Computed values

At the DFT-r2SCAN level, Sc4SiTe4 (I4/m) shows a density of 5.13 g/cm³, a cohesive energy of 4.35 eV/atom and a states at Fermi level of 0.241 per eV per atom.